Task: estimate the r²SCAN+rVV10 result for CsK2AgO2 (I4/mmm).
Answer: magnitude of CQ(O) 5.51 MHz and max. NQR freq. (O) 1.65 MHz